- tetragonal Fe$_{2}$CoAlC in P4/mmm, P = 1.5 GPa: HSE06 hybrid DFT electronic density of states near the Fermi level (within about 0.2 eV) 0.216 states/eV per atom, spin polarization near the Fermi level -47.87 %, largest atomic spin magnetic moment 2.377 μ_B
- cubic BeCu$_{3}$Te$_{4}$ in P-43m: N12 bulk elastic modulus 58 GPa
- orthorhombic ZrTi$_{2}$MoZn$_{2}$ in Cmmm, +1.5% uniaxial deformation along [001]: r2SCAN meta-GGA electronic density of states near the Fermi level (within about 0.2 eV) 0.861 states/eV per atom, strain energy 1.140 meV per atom, uniaxial tensile stress (negative in compression) 1.379 GPa
- EuFCl in P4/nmm, +1% uniaxial strain along [001]: HSE06 hybrid DFT net magnetization 2.33 μB/atom
- rhombohedral Ta$_{2}$Mn$_{3}$Ge in R-3m, parallel spins: PBEsol+SOC electronic density of states near the Fermi level (within about 0.2 eV) 0.933 states/eV per atom, largest atomic spin magnetic moment 1.093 μ_B, largest absolute orbital contribution to an atom's magnetic moment 0.003 μ_B
- cubic Cs$_{2}$NaFeBr$_{6}$ in Fm-3m: DFT (PBEsol) (remark: not the ground state) unit-cell parameter a 10.82 Å, ρ 4.321 g/cm^3, mean nearest-neighbour distance 2.826 Å
- monoclinic CuAgAsO$_{3}$ in Pc: HSE06 hybrid DFT theoretical bandgap 2.55 eV
- orthorhombic CuNbMo$_{14}$ in Cmmm, P = 4 GPa: DFT (PBEsol) average volume per atom 15.1 A^3/atom
- monoclinic CrBi$_{3}$Se$_{6}$S$_{2}$ in C2/m: rev-vdW-DF2 (remark: doubtful: it relaxed to a cell whose proportions differ from the given one's by over 8%) average volume per atom 25.1 A^3/atom
- TiCl2 in Fmm2: OFR2 (remark: doubtful) average electron effective mass 1.16 m_e
- Si5Ge3Sn2 in Cm: r2SCAN meta-GGA enthalpy of formation 0.07 eV/atom
- W3OsS4 in P-1: DFT (PBEsol) shear modulus (VRH average) 87.31 GPa, Young's modulus (Voigt–Reuss–Hill average) 225.8 GPa, VRH Poisson's ratio 0.293, polycrystalline longitudinal elastic wave velocity v$_{l}$ 5.083 km/s, v$_{t}$ (polycrystal) 2.750 km/s, Debye temperature from elastic constants 365.4 K